Simulation summary

Compound  Functional  Valence offset (film less substrate) [eV]  Conduction offset (film less substrate) [eV]
P-43m Cu3NbS4(110) on R-3c TeO3(01-12)  r2SCAN+rVV10 with HSE06 band edges  1.56  0.988
F-43m GaP(110) on Cc Ga2Se3(010)  r2SCAN+rVV10 with HSE06 band edges  0.576  0.733
Al₂O₃(0001) [R-3c]/CaGa₂As₂(10-14) [R-3m] heterointerface  r2SCAN+rVV10 with HSE06 band edges  -5.23  2.56
P63/mmc K3As(10-10) on P63/mmc WSe2(0001), fit 2  r2SCAN+rVV10 with HSE06 band edges  0.862  0.175
Pna21 CdP2(100) on Fm-3m Cs2TeCl6(111), fit 2  r2SCAN+rVV10 with HSE06 band edges  2.18  1.11
BaTiO₃(11-20) [R3m]/HfO₂(110) [Fm-3m] heterointerface  r2SCAN+rVV10 with HSE06 band edges  -0.484  -2.25
BaHfN₂(001) [P4/nmm]/Cs₂Se₃(010) [Cmc2₁] heterointerface  r2SCAN+rVV10 with HSE06 band edges  0.955  1.46
HfO₂(100) [P4₂/nmc]/SrZrN₂(10-14) [R-3m] heterointerface  r2SCAN+rVV10 with HSE06 band edges  -2.22  2.93